* amorphous SiO2 with 4.1 Si-CH3 per nm², recoil ejection of CH3 from the surface, one run with CH<sub>3</sub> recoiling as a unit at an initial 4.993 eV along the outward normal, bound to the surface by 1 C–Si bond, its C starting 0.82 Å below the uppermost atom, 1.45 nm² supercell at 0 K: r2SCAN molecular dynamics (remark: a learned potential made the glass) peak restoring force F<sub>max</sub> on CH<sub>3</sub> 3.46 eV/Å, vertical displacement of CH<sub>3</sub> at maximum force 0.600 Å, θ of ejected CH<sub>3</sub> (from the normal, on clearing the surface) 35 deg, surface-parallel component of the CH<sub>3</sub> translational energy at escape 0.17 eV, internal kinetic energy E<sub>kin</sub>,int of CH<sub>3</sub> on clearing the surface 0.00 eV, kinetic energy in the slab upon escape of the CH<sub>3</sub> species 0.29 eV